Computed values

[r2SCAN+rVV10] PtVSe4 [Cm]: monolayer total magnetic moment = 1 μB per formula unit, layer thickness d (between outermost atomic centres) = 3.31 Å, bulk layer spacing d = 6.10 Å, d_min (interlayer, atom to atom) = 3.55 Å
[r2SCAN+rVV10] RhF4 [P21/c]: monolayer total magnetic moment = 1 μB per formula unit, layer thickness d (between outermost atomic centres) = 3.02 Å, bulk layer spacing d = 4.78 Å, d_min (interlayer, atom to atom) = 2.77 Å
[r2SCAN+rVV10] MnSe4V [P2/m]: monolayer total magnetic moment = 4.18 μB per formula unit, layer thickness d (between outermost atomic centres) = 2.97 Å, bulk layer spacing d = 5.83 Å, d_min (interlayer, atom to atom) = 3.56 Å
[r2SCAN+rVV10] MoSe10Ta4 [Cm]: monolayer total magnetic moment = 1.77 μB per formula unit, layer thickness d (between outermost atomic centres) = 3.39 Å, relaxation strain of the exfoliated layer = 0.0 %, bulk layer spacing d = 6.47 Å, d_min (interlayer, atom to atom) = 3.66 Å
[r2SCAN+rVV10] Co2Se2BrCl [Pmm2]: monolayer total magnetic moment = 0.07 μB per formula unit, layer thickness d (between outermost atomic centres) = 5.31 Å, relaxation strain of the exfoliated layer = -0.3 %, bulk layer spacing d = 7.40 Å, d_min (interlayer, atom to atom) = 3.61 Å
[r2SCAN+rVV10] CrSeTe [C2/m]: monolayer total magnetic moment = 2.46 μB per formula unit, layer thickness d (between outermost atomic centres) = 3.53 Å, bulk layer spacing d = 6.33 Å, d_min (interlayer, atom to atom) = 3.66 Å
[r2SCAN+U+rVV10] C6H24Ba2N2NiO24 [P-1]: monolayer total magnetic moment = 2 μB per formula unit, layer thickness d (between outermost atomic centres) = 9.70 Å, bulk layer spacing d = 8.28 Å, d_min (interlayer, atom to atom) = 1.82 Å
[r2SCAN+U+rVV10] FMoO [P3m1]: monolayer total magnetic moment = 3 μB per formula unit, layer thickness d (between outermost atomic centres) = 1.87 Å, relaxation strain of the exfoliated layer = -0.5 %, bulk layer spacing d = 3.98 Å, d_min (interlayer, atom to atom) = 2.89 Å
[r2SCAN+rVV10] tantalum(IV) telluride (TaTe2) [R-3m]: monolayer total magnetic moment = 0.35 μB per formula unit, layer thickness d (between outermost atomic centres) = 3.60 Å, relaxation strain of the exfoliated layer = 0.3 %, bulk layer spacing d = 7.04 Å, d_min (interlayer, atom to atom) = 4.03 Å
[r2SCAN+rVV10] Ni2Se4W [I-42m]: monolayer total magnetic moment = 2 μB per formula unit, layer thickness d (between outermost atomic centres) = 2.67 Å, relaxation strain of the exfoliated layer = 0.0 %, bulk layer spacing d = 5.28 Å, d_min (interlayer, atom to atom) = 3.79 Å
[r2SCAN+rVV10] Cr2MnSe6 [C2/m]: monolayer total magnetic moment = 7.66 μB per formula unit, layer thickness d (between outermost atomic centres) = 3.12 Å, bulk layer spacing d = 5.68 Å, d_min (interlayer, atom to atom) = 3.48 Å
[r2SCAN+rVV10] SSeTa [P-3m1]: monolayer total magnetic moment = 0.71 μB per formula unit, layer thickness d (between outermost atomic centres) = 3.21 Å, relaxation strain of the exfoliated layer = 0.0 %, bulk layer spacing d = 6.30 Å, d_min (interlayer, atom to atom) = 3.52 Å